Calculated properties

Compound, Symmetry, Case, Theory, Calculated smallest direct gap [eV]
CdI2-type CaI2, P-3m1, "sheet, 2 layers", evGW0@r²SCAN, 7.843